DFT results

At the r2SCAN level, a neutral N vacancy (next to 6 Ti) in tetragonal C2 Hf1 N2 Ti3 (P4/mmm) (32-atom simulation cell) shows a mean outward NN displacement Δr around the defect of 0.140 Å and a maximum host-atom displacement of 0.145 Å.
At the r2SCAN level, a neutral Ti antisite on the Al site in rhombohedral Al2 C3 Nb2 Ti3 (R-3m) (40-atom simulation cell) shows a mean outward NN displacement Δr around the defect of 0.012 Å and a maximum host-atom displacement of 0.039 Å.
At the HSE06 level, a neutral S vacancy (2-fold site) in TlHfS2F (P21/m) (30-atom cell) shows a mean outward NN displacement Δr around the defect of 0.429 Å and a maximum host-atom displacement of 0.467 Å.
According to r2SCAN, a neutral Y antisite on the Ir site (4-fold site) in cubic Ge6 Ir7 Y4 (Im-3m) (34-atom simulation cell) has a mean outward NN displacement Δr around the defect of 0.191 Å and a maximum host-atom displacement of 0.191 Å.
At the r2SCAN level, a neutral Ga antisite on the In site (site 2 of 3) in rhombohedral Ga2 In3 N5 (R3m) (30-atom simulation cell) shows a mean outward NN displacement Δr around the defect of -0.157 Å and a maximum host-atom displacement of 0.172 Å.
According to r2SCAN, a neutral P vacancy (site 4 of 7) in monoclinic Ga1 In7 P7 Sb1 (Cm) (32-atom simulation cell) has a mean outward NN displacement Δr around the defect of -0.267 Å and a maximum host-atom displacement of 1.270 Å.
At the r2SCAN level, a neutral Ag vacancy (site 4 of 5) in tetragonal Ag12 Cu1 In3 (P4/mmm) (32-atom simulation cell) shows a mean outward NN displacement Δr around the defect of -0.074 Å and a maximum host-atom displacement of 0.241 Å.
According to r2SCAN, a neutral N vacancy in triclinic Au1 Ba2 N2 (P-1) (30-atom simulation cell) has a mean outward NN displacement Δr around the defect of -0.612 Å and a maximum host-atom displacement of 0.612 Å.
According to r2SCAN, a neutral Rh vacancy (site 2 of 4) in tetragonal Mo1 Rh9 Ta2 (P4/mmm) (48-atom simulation cell) has a mean outward NN displacement Δr around the defect of -0.043 Å and a maximum host-atom displacement of 0.091 Å.
According to r2SCAN, a neutral Sc vacancy (next to 1 S and 5 Se) in monoclinic S1 Sc4 Se5 (C2/m) (30-atom simulation cell) has a mean outward NN displacement Δr around the defect of -0.354 Å and a maximum host-atom displacement of 0.798 Å.
According to r2SCAN, a neutral Ni vacancy in trigonal Co1 Ga6 Ni2 (P-3m1) (36-atom simulation cell) has a mean outward NN displacement Δr around the defect of -0.027 Å and a maximum host-atom displacement of 0.152 Å.
At the r2SCAN level, a neutral Ca vacancy in cubic Ca6 F1 N1 Sn2 (Fm-3m) (30-atom simulation cell) shows a mean outward NN displacement Δr around the defect of 0.194 Å and a maximum host-atom displacement of 0.196 Å.
At the r2SCAN level, a neutral Ag vacancy (10-fold site) in monoclinic Ag5 Br2 F3 (C2/m) (30-atom simulation cell) shows a mean outward NN displacement Δr around the defect of -0.031 Å and a maximum host-atom displacement of 0.268 Å.
According to r2SCAN, a neutral W antisite on the Co site in orthorhombic Co1 Pt1 W1 (Imm2) (27-atom simulation cell) has a mean outward NN displacement Δr around the defect of 0.015 Å and a maximum host-atom displacement of 0.083 Å.
According to r2SCAN, a neutral Mg-on-In antisite (site 2 of 5) in MgLa3In12 (P4/mmm) (32-atom cell) has a mean outward NN displacement Δr around the defect of -0.030 Å and a maximum host-atom displacement of 0.115 Å.
According to r2SCAN, a neutral Se antisite on the Br site (site 1 of 2) in tetragonal Br6 Se1 Tl2 (I4/m) (36-atom simulation cell) has a mean outward NN displacement Δr around the defect of -0.254 Å and a maximum host-atom displacement of 0.254 Å.
According to r2SCAN, a neutral Sn vacancy in hexagonal Hf6 Rh1 Sn2 (P-62m) (27-atom simulation cell) has a mean outward NN displacement Δr around the defect of -0.135 Å and a maximum host-atom displacement of 0.252 Å.
According to r2SCAN, a neutral F vacancy (next to 1 Hg and 2 Li) in monoclinic F6 H1 Hg1 Li2 (C2/m) (30-atom simulation cell) has a mean outward NN displacement Δr around the defect of 0.183 Å and a maximum host-atom displacement of 0.314 Å.
At the HSE06 level, a neutral S vacancy (site 1 of 3) in monoclinic Hg2 S3 Se1 Zn2 (Pm) (32-atom simulation cell) shows a mean outward NN displacement Δr around the defect of -0.309 Å and a maximum host-atom displacement of 0.722 Å.
At the r2SCAN level, a neutral Al antisite on the Cu site in tetragonal Al1 Cu2 Sc3 (P4/mmm) (24-atom simulation cell) shows a mean outward NN displacement Δr around the defect of 0.058 Å and a maximum host-atom displacement of 0.234 Å.
At the r2SCAN level, a neutral Pd vacancy in orthorhombic O2 Pb1 Pd1 (Imma) (32-atom simulation cell) shows a mean outward NN displacement Δr around the defect of 0.273 Å and a maximum host-atom displacement of 0.299 Å.
According to r2SCAN, a neutral N vacancy (site 1 of 3) in monoclinic Al1 N6 Sc3 Y2 (C2) (48-atom simulation cell) has a mean outward NN displacement Δr around the defect of 0.083 Å and a maximum host-atom displacement of 0.156 Å.
According to r²SCAN+D3(BJ), a neutral Te vacancy in orthorhombic As1 Au1 Te1 (Pca2_1) (24-atom simulation cell) has a mean outward NN displacement Δr around the defect of -0.096 Å and a maximum host-atom displacement of 0.397 Å.
According to r2SCAN, a neutral Mg antisite on the Au site (site 4 of 5) in tetragonal Al1 Au14 Mg1 (P4/mmm) (32-atom simulation cell) has a mean outward NN displacement Δr around the defect of -0.015 Å and a maximum host-atom displacement of 0.124 Å.
According to PBEsol, a neutral Fe antisite on the Mn site (next to 12 Mn) in cubic Fe1 Mn7 (Fm-3m) (32-atom simulation cell) has a mean outward NN displacement Δr around the defect of -0.007 Å and a maximum host-atom displacement of 0.007 Å.
At the r2SCAN level, a neutral Sr-on-K antisite in K2SrNiN6O12 (Fm-3) (44-atom cell) shows a mean outward NN displacement Δr around the defect of -0.133 Å and a maximum host-atom displacement of 0.280 Å.
According to r2SCAN, a neutral Y vacancy (16-fold site) in Y3RhSi3 (P-1) (28-atom cell) has a mean outward NN displacement Δr around the defect of -0.025 Å and a maximum host-atom displacement of 0.128 Å.
At the r2SCAN level, a neutral Sb vacancy (site 2 of 3) in Ga2Al6As5Sb3 (Cm) (48-atom cell) shows a mean outward NN displacement Δr around the defect of -0.344 Å and a maximum host-atom displacement of 0.586 Å.
At the PBEsol level, a neutral S vacancy in Cu3TeS3F (R3m) (32-atom cell) shows a mean outward NN displacement Δr around the defect of -0.112 Å and a maximum host-atom displacement of 0.733 Å.
According to PBEsol, a neutral Sr vacancy in double perovskite Sr2AlSbO6 (40-atom simulation cell) has a mean outward NN displacement Δr around the defect of 0.098 Å and a maximum host-atom displacement of 0.099 Å.
At the r2SCAN level, a neutral Zn vacancy in Cd2HgZnS4 (P-4m2) (32-atom cell) shows a mean outward NN displacement Δr around the defect of -0.006 Å and a maximum host-atom displacement of 0.075 Å.
At the HSE06 level, a neutral O vacancy (site 1 of 8) in Mg2CdZnO4 (Pm) (64-atom cell) shows a mean outward NN displacement Δr around the defect of -0.143 Å and a maximum host-atom displacement of 0.368 Å.